{"formula": "alpha-gallium(III) nitride", "case": "Li substitutional on Ga neighboring a Fe substitutional on Ga, lowest formation energy configuration for each q", "xc": "HSE06", "remark": "not checked against measurements", "ΔEf (q = -2, EF = E_VBM) at a hydrostatic volume change ΔV/V0 = -1.5% [meV]": 46, "ΔEf (q = -2, EF = E_VBM) at a hydrostatic volume change ΔV/V0 = +1.5% [meV]": -56, "ΔE_form (-2% biaxial strain, (001) plane, q = -2, EF at VBM) [meV]": -31, "ΔE_form (+2% biaxial strain, (001) plane, q = -2, EF at VBM) [meV]": -353, "formation energy at -1% strain under [100] uniaxial stress relative to the unstrained crystal, charge state -2, energetically most favourable orientation, Fermi level at the valence band maximum [meV]": -77, "formation energy at +1% strain under [100] uniaxial stress relative to the unstrained crystal, charge state -2, energetically most favourable orientation, Fermi level at the valence band maximum [meV]": -86}
{"formula": "bixbyite indium(III) oxide", "sg": "Ia-3", "case": "N substitutional on O neighboring a Mg substitutional on In, lowest formation energy configuration for each q", "xc": "HSE06", "remark": "the supercell may bias an open shell's anisotropy; not checked against measurements", "ΔEf (q = +1, EF = E_VBM) at a hydrostatic volume change ΔV/V0 = -1.5% [meV]": -5, "ΔEf (q = +1, EF = E_VBM) at a hydrostatic volume change ΔV/V0 = +1.5% [meV]": -5, "ΔEf at -2% biaxial strain in the (001) plane, lowest-energy defect orientation, q = +1, EF = E_VBM [meV]": -107, "ΔEf at +2% biaxial strain in the (001) plane, lowest-energy defect orientation, q = +1, EF = E_VBM [meV]": -68, "formation energy at -1% strain under [110] uniaxial stress relative to the unstrained crystal, charge state +1, energetically most favourable orientation, Fermi level at the valence band maximum [meV]": -55, "formation energy at +1% strain under [110] uniaxial stress relative to the unstrained crystal, charge state +1, energetically most favourable orientation, Fermi level at the valence band maximum [meV]": -14}
{"formula": "wurtzite AlN", "sg": "P63mc", "case": "Be on Al's site next to Y on Al's site, in its lowest form at each charge", "xc": "HSE06", "remark": "not checked against measurements", "ΔEf (q = -1, EF = E_VBM) at a hydrostatic volume change ΔV/V0 = -1.5% [meV]": 168, "ΔEf (q = -1, EF = E_VBM) at a hydrostatic volume change ΔV/V0 = +1.5% [meV]": -169, "ΔE_form (-2% biaxial strain, (001) plane, q = -1, EF at VBM) [meV]": 639, "ΔE_form (+2% biaxial strain, (001) plane, q = -1, EF at VBM) [meV]": -738, "formation energy at -1% strain under [100] uniaxial stress relative to the unstrained crystal, charge state -1, energetically most favourable orientation, Fermi level at the valence band maximum [meV]": 109, "formation energy at +1% strain under [100] uniaxial stress relative to the unstrained crystal, charge state -1, energetically most favourable orientation, Fermi level at the valence band maximum [meV]": -137}
{"formula": "diamond-cubic germanium", "sg": "Fd-3m", "case": "S–vacancy pair, lowest formation energy configuration for each q", "xc": "HSE06", "ΔEf (q = -1, EF = E_VBM) at a hydrostatic volume change ΔV/V0 = -1.5% [meV]": -126, "ΔEf (q = -1, EF = E_VBM) at a hydrostatic volume change ΔV/V0 = +1.5% [meV]": 104, "ΔEf at -2% biaxial strain in the (001) plane, lowest-energy defect orientation, q = -1, EF = E_VBM [meV]": -472, "ΔEf at +2% biaxial strain in the (001) plane, lowest-energy defect orientation, q = -1, EF = E_VBM [meV]": -108, "formation energy at -1% strain under [110] uniaxial stress relative to the unstrained crystal, charge state -1, energetically most favourable orientation, Fermi level at the valence band maximum [meV]": -214, "formation energy at +1% strain under [110] uniaxial stress relative to the unstrained crystal, charge state -1, energetically most favourable orientation, Fermi level at the valence band maximum [meV]": -44}
{"formula": "zinc-blende gallium(III) arsenide", "sg": "F-43m", "case": "C substitutional on As neighboring an As-on-Ga antisite defect, lowest formation energy configuration for each q", "xc": "HSE06", "hydrostatic strain-induced shift in formation energy for charge state q = 0 at ΔV/V = -1.5% [meV]": -149, "hydrostatic strain-induced shift in formation energy for charge state q = 0 at ΔV/V = +1.5% [meV]": 142, "strain-induced change in formation energy of the defect in charge state 0, most favourable orientation, (001) biaxial strain of -2% [meV]": -245, "strain-induced change in formation energy of the defect in charge state 0, most favourable orientation, (001) biaxial strain of +2% [meV]": 201, "change in defect formation energy at -1% strain under uniaxial stress along [110] for charge state 0, most favorable orientation [meV]": -63, "change in defect formation energy at +1% strain under uniaxial stress along [110] for charge state 0, most favorable orientation [meV]": 49}
{"formula": "cubic scandia", "case": "N substitutional on O neighboring a N substitutional on O, lowest formation energy configuration for each q", "xc": "HSE06", "remark": "the supercell may bias an open shell's anisotropy; not checked against measurements", "ΔEf (q = +1, EF = E_VBM) at a hydrostatic volume change ΔV/V0 = -1.5% [meV]": 51, "ΔEf (q = +1, EF = E_VBM) at a hydrostatic volume change ΔV/V0 = +1.5% [meV]": -53, "ΔEf at -2% biaxial strain in the (001) plane, lowest-energy defect orientation, q = +1, EF = E_VBM [meV]": -179, "ΔEf at +2% biaxial strain in the (001) plane, lowest-energy defect orientation, q = +1, EF = E_VBM [meV]": -156, "formation energy at -1% strain under [110] uniaxial stress relative to the unstrained crystal, charge state +1, energetically most favourable orientation, Fermi level at the valence band maximum [meV]": -71, "formation energy at +1% strain under [110] uniaxial stress relative to the unstrained crystal, charge state +1, energetically most favourable orientation, Fermi level at the valence band maximum [meV]": -32}
{"formula": "rutile GeO2", "sg": "P42/mnm", "case": "Si on Ge's site next to a vacancy of O, in its lowest form at each charge", "xc": "HSE06", "remark": "not checked against measurements", "ΔEf (q = +2, EF = E_VBM) at a hydrostatic volume change ΔV/V0 = -1.5% [meV]": -17, "ΔEf (q = +2, EF = E_VBM) at a hydrostatic volume change ΔV/V0 = +1.5% [meV]": -5, "ΔE_form (-2% biaxial strain, (001) plane, q = +2, EF at VBM) [meV]": -63, "ΔE_form (+2% biaxial strain, (001) plane, q = +2, EF at VBM) [meV]": -131, "formation energy change ΔE_form at the VBM for defect charge +2 (uniaxial stress ∥ [100], -1% strain) [meV]": -12, "formation energy change ΔE_form at the VBM for defect charge +2 (uniaxial stress ∥ [100], +1% strain) [meV]": -21}
{"formula": "monoclinic hafnia", "case": "Nb substitutional on Hf neighboring a N substitutional on O, lowest formation energy configuration for each q", "xc": "HSE06", "remark": "the supercell may bias an open shell's anisotropy; not checked against measurements", "ΔEf (q = -1, EF = E_VBM) at a hydrostatic volume change ΔV/V0 = -1.5% [meV]": 20, "ΔEf (q = -1, EF = E_VBM) at a hydrostatic volume change ΔV/V0 = +1.5% [meV]": 1, "ΔE_form (-2% biaxial strain, (001) plane, q = -1, EF at VBM) [meV]": 109, "ΔE_form (+2% biaxial strain, (001) plane, q = -1, EF at VBM) [meV]": -62, "formation energy change ΔE_form at the VBM for defect charge -1 (uniaxial stress ∥ [100], -1% strain) [meV]": 50, "formation energy change ΔE_form at the VBM for defect charge -1 (uniaxial stress ∥ [100], +1% strain) [meV]": -47}
{"formula": "zinc-blende silicon carbide", "case": "Si vacancy neighboring a P substitutional on Si, lowest formation energy configuration for each q", "xc": "HSE06", "remark": "not checked against measurements", "ΔEf (q = -1, EF = E_VBM) at a hydrostatic volume change ΔV/V0 = -1.5% [meV]": -12, "ΔEf (q = -1, EF = E_VBM) at a hydrostatic volume change ΔV/V0 = +1.5% [meV]": -2, "ΔEf at -2% biaxial strain in the (001) plane, lowest-energy defect orientation, q = -1, EF = E_VBM [meV]": -218, "ΔEf at +2% biaxial strain in the (001) plane, lowest-energy defect orientation, q = -1, EF = E_VBM [meV]": -280, "formation energy at -1% strain under [110] uniaxial stress relative to the unstrained crystal, charge state -1, energetically most favourable orientation, Fermi level at the valence band maximum [meV]": -111, "formation energy at +1% strain under [110] uniaxial stress relative to the unstrained crystal, charge state -1, energetically most favourable orientation, Fermi level at the valence band maximum [meV]": -99}
{"formula": "rhombohedral LAO", "sg": "R-3c", "case": "N substitutional on O neighboring a Ca substitutional on La, lowest formation energy configuration for each q", "xc": "HSE06", "remark": "rough, as the host's stress is far from linear; depends on the cell's size; not checked against measurements", "ΔEf (q = +4, EF = E_VBM) at a hydrostatic volume change ΔV/V0 = -1.5% [meV]": 240, "ΔEf (q = +4, EF = E_VBM) at a hydrostatic volume change ΔV/V0 = +1.5% [meV]": -252, "formation energy at -1% strain under [100] uniaxial stress relative to the unstrained crystal, charge state +4, energetically most favourable orientation, Fermi level at the valence band maximum [meV]": 221, "formation energy at +1% strain under [100] uniaxial stress relative to the unstrained crystal, charge state +4, energetically most favourable orientation, Fermi level at the valence band maximum [meV]": -4}
{"formula": "ordered Hf0.5Zr0.5O2", "sg": "Pc", "case": "H at an interstitial site neighboring an Y substitutional on Hf, alloy with ordered site occupancies, energetically preferred defect structure taken separately for each charge", "xc": "HSE06", "remark": "the supercell may bias an open shell's anisotropy; not checked against measurements", "ΔEf (q = +1, EF = E_VBM) at a hydrostatic volume change ΔV/V0 = -1.5% [meV]": 182, "ΔEf (q = +1, EF = E_VBM) at a hydrostatic volume change ΔV/V0 = +1.5% [meV]": -182, "ΔE_form (-2% biaxial strain, (001) plane, q = +1, EF at VBM) [meV]": 305, "ΔE_form (+2% biaxial strain, (001) plane, q = +1, EF at VBM) [meV]": -281, "formation energy change ΔE_form at the VBM for defect charge +1 (uniaxial stress ∥ [100], -1% strain) [meV]": 28, "formation energy change ΔE_form at the VBM for defect charge +1 (uniaxial stress ∥ [100], +1% strain) [meV]": -27}
{"formula": "zinc-blende gallium(III) phosphide", "sg": "F-43m", "case": "Hf substitutional on Ga, lowest formation energy configuration for each q", "xc": "HSE06", "remark": "not checked against measurements", "ΔEf (q = -1, EF = E_VBM) at a hydrostatic volume change ΔV/V0 = -1.5% [meV]": 90, "ΔEf (q = -1, EF = E_VBM) at a hydrostatic volume change ΔV/V0 = +1.5% [meV]": -88, "formation energy at -1% strain under [110] uniaxial stress relative to the unstrained crystal, charge state -1, energetically most favourable orientation, Fermi level at the valence band maximum [meV]": -32, "formation energy at +1% strain under [110] uniaxial stress relative to the unstrained crystal, charge state -1, energetically most favourable orientation, Fermi level at the valence band maximum [meV]": -71}